Si$_{3}$N$_{4}$(0001) (β phase, NH$_{2}$: 6.0 nm⁻², NH: 6.0 nm⁻²), adsorbed product of the step N-H* + HfCp(NMe2)3 → N-Hf(C5H5)(NMe2)2* + HNMe2, at a coverage of 0.67/nm²; r²SCAN on r²SCAN+rVV10 geometries (remark: the product may have lower forms); vacuum-level shift upon adsorption (vs. the adsorbate-free surface) 0.06 eV
α-cristobalite SiO$_{2}$(101) slab with single (Q3) silanols at a coverage of 4.9 nm⁻², F atom (in F4HW; bonded to W; accepting an H bond from O; one of 4 alike) of the adsorbed product of the step O-WF5* + Si2H6 → O-WHF4* + SiH2(SiH3)F (earlier: WF6 binds at O-H and loses F as HF), at a coverage of 0.61/nm²; r²SCAN ΔSCF on r²SCAN+rVV10 geometries (remark: not checked against measurements; the product may have lower forms); initial-state contribution to the F 1s core-level shift relative to F bonded to W in gas-phase WF$_{6}$ -1.51 eV
4H-carborundum, Al$_{Si}$-Va$_{C}$ associate, 4H polytype, charge 0, spin 1/2, on the hexagonal site of C and the quasi-cubic site of Si, about Cs symmetry, nucleus: Si with 3 C at 1.87 to 1.88 Å, with the most spin; PBEsol on HSE06 geometries; integrated spin magnetization in the atom's Voronoi volume 0.333 electrons
2H-aluminium nitride, O$_{i}$ defect; r²SCAN (remark: the spin is unsure; a lower state may be missing); number of unpaired electrons in the +1 charge state 1; number of unpaired electrons in the 0 charge state 0.0; number of unpaired electrons in the -2 charge state 0.0; local magnetic moment on the O atom in charge state +1, within its PAW sphere 0.09 μ_B
H at the coincidence interface of Rh(111) with Ta-terminated WC-type TaN(0001), one solute atom per 1.00 nm², matched at 16:13 surface cells, rotated by 13.9°, TaN strained by 1.5% and 1.5%; r²SCAN (remark: not checked against measurements; an idealized interface, with no sites tried inside the TaN); min E$_{seg}$ vs. interstitial solute in bulk Rh (E$_{seg}$ < 0: segregation favored) -0.49 eV
gaseous V(NEtMe)4⁻, triplet, anion of: tetrakis(ethylmethylamido)vanadium; r²SCAN-D4//ωB97X-D3(BJ) (remark: the singlet is spin-contaminated, so the true gap is probably about twice this); electronic energy difference (singlet minus triplet) 0.53 eV
bare Mo(110) versus amorphous SiO2 with 4.1 OH per nm², initial uptake of MoO2Br2 with no inhibitor, precursor at 10 Pa; transition-state theory on r²SCAN+rVV10 (no better than guessing on published processes) (remark: this method missed its lab check on sticking probabilities; first steps on ideal surfaces, not a film's selectivity; one patch of a glass that a learned potential made; the limits are for a further step that takes 1 s or no time; the slab has a lower form; this approach missed its lab check on selectivity; uptake on Mo(110) may be too high); lower limit of the common logarithm of the Mo(110)-to-SiO$_{2}$ uptake-rate ratio at 250 °C 2.2; lower limit of the common logarithm of the Mo(110)-to-SiO$_{2}$ uptake-rate ratio at 400 °C 2.8; lower limit of the common logarithm of the Mo(110)-to-SiO$_{2}$ uptake-rate ratio at 550 °C 3.2; upper limit of log10 of the uptake rate on Mo(110) over that on SiO$_{2}$ at 250 °C 4.6; upper limit of log10 of the uptake rate on Mo(110) over that on SiO$_{2}$ at 400 °C 4.7; upper limit of log10 of the uptake rate on Mo(110) over that on SiO$_{2}$ at 550 °C 4.7
tetragonal HfO$_{2}$ (P42/nmc) whose cation sites are 6.25% Al and 3.12% Si and whose O sites are 1.56% vacant for charge compensation, no applied stress, one SQS realization with cell contents Hf$_{29}$Al$_{2}$SiO$_{63}$; r²SCAN+rVV10 (remark: the tetragonal cell is distorted, and is tetragonal only on average); ECN(Al) 4.8; d$_{mean}$(Al), bond length 1.865 Å; ECN(Hf) 6.5; d$_{mean}$(Hf), bond length 2.124 Å; ECN(Si) 4.0; d$_{mean}$(Si), bond length 1.638 Å
chd adsorbed on Si-terminated Mo5Si3(110), chd: 1,3-cyclohexadiene; optB88-vdW//rev-vdW-DF2 (remark: the same calculation in rev-vdW-DF2 missed its lab check on binding energies); G$_{ads}$ (harmonic), 10 Pa, 200 °C -0.34 eV; G$_{ads}$ (harmonic), 10 Pa, 300 °C -0.05 eV; G$_{ads}$ (harmonic), 10 Pa, 400 °C 0.24 eV
bare ruthenium(0001), reaction RuO4 → RuO3* + O* at a full inhibitor layer of butyl(dimethylamino)dimethylsilane (bound by SiMe2(nBu)(NMe2) → SiC8H20N* + ½ H2; 1.9 per nm²), less one molecule per cell,, 1.57 nm² supercell, gas pressure 10 Pa; transition-state theory on optB88-vdW//r²SCAN+rVV10 (remark: not checked against measurements; an unconfirmed saddle; its electronic state is in doubt; with estimated vibrations); lg(r$_{net}$ / s⁻¹) per site, competing pathways excluded, T = 150 °C 4.3; lg(r$_{net}$ / s⁻¹) per site, competing pathways excluded, T = 250 °C 4.3; lg(r$_{net}$ / s⁻¹) per site, competing pathways excluded, T = 350 °C 4.2
an isolated pair of neutral Cs and Re atoms, lowest electronic state found, relative to the separate atoms; scalar-relativistic ωB97M-V (remark: not checked against measurements; lacks spin-orbit coupling, which matters here); interaction energy at a separation of 1.2 Å 140.0 eV; interaction energy at a separation of 1.3 Å 92.79 eV; interaction energy at a separation of 1.4 Å 61.62 eV; interaction energy at a separation of 1.5 Å 41.13 eV; interaction energy at a separation of 1.6 Å 27.27 eV; interaction energy at a separation of 1.8 Å 11.67 eV
free-standing (100) slab of polar orthorhombic (Pca21) ZrO$_{2}$ with 6 cation layers, c as the polar axis, lateral cell dimensions optimized, areas of the unrelaxed slab, no adsorbates; r²SCAN+rVV10 (remark: not checked against measurements; the film left that phase as it relaxed, and what it became depends on the search); effective coordination number in cation layer 1 from the surface, averaged over both faces 5.1; effective coordination number in cation layer 2 from the surface, averaged over both faces 6.2; effective coordination number in cation layer 3 from the surface, averaged over both faces 6.6
MnP-type NiSi (110) twin boundary with Mg in place of Si, number of solute atoms per unit GB area = 1.47 nm⁻²; r²SCAN + Landauer transport (remark: this method missed its lab check on pure metals' clean boundaries; may not be converged); change in specific resistance relative to the clean grain boundary 0.11 fΩ m²; areal resistance 1.28 fΩ m²; mean electron reflectivity 43.7 %; ballistic Landauer conductance per unit area 0.3410 ×10¹⁵ S/m²
amorphous In-Ga-Zn-O (In:Ga:Zn = 1:3:2), O atom (bonded to 1 In, 1 Ga and 1 Zn; 2.92 Å from the defect) at an O vacancy (charge +2; the missing O was bonded to 2 In, 1 Ga and 1 Zn; nearest metals In at 2.1 Å, Ga at 2.2 Å, Zn at 2.5 Å, Zn at 3.6 Å and In at 3.6 Å); HSE06 on r²SCAN geometries (remark: such values missed their lab check; a learned potential made the glass); ¹⁷O quadrupole coupling constant (C_Q) 3.91 MHz
gas-phase dissociative ionization e⁻ + TiCpMe → TiCp⁺ + CH3 + 2 e⁻; ωB97M-V//ωB97X-D3(BJ) (remark: not checked against measurements); 0 K thermochemical threshold energy 8.46 eV
the MnP-type NiSi(010) / 7 atomic planes of N-terminated rock-salt TaN(111) / MnP-type NiSi(010) junction, listed from the bottom up, matched at 3:10:3 surface cells, strained by up to 2.3%, each crystal's close-packed rows turned from the last one's by 7° then 7°; r²SCAN (remark: an idealized interface; a layer is distorted or partly rebuilt); out-of-plane separation Δz between the adjoining surfaces of TaN and the upper NiSi 1.87 Å; smallest nitrogen-silicon distance between the TaN and the upper NiSi 1.80 Å; smallest nitrogen-nickel distance between the TaN and the upper NiSi 1.95 Å; smallest tantalum-silicon distance between the TaN and the upper NiSi 2.46 Å; smallest tantalum-nickel distance between the TaN and the upper NiSi 2.65 Å